Computed values

TaW3S2Se6 [Pm, no. 6], neutral W_Se defect (site 5 of 6), 24-atom cell; r2SCAN+rVV10; mean radial shift ⟨Δr⟩ of the defect's first neighbours (negative if inward): -0.180 Å; max. displacement of host atoms: 0.288 Å